Simulation summary

We ran r2SCAN+rVV10 on Tl2MgBr4 (Cmmm) and found that its formation enthalpy is -1.21 eV/atom. When TiCoNi2 (Cmcm) is calculated with r2SCAN meta-GGA, the formation enthalpy is -0.35 eV/atom.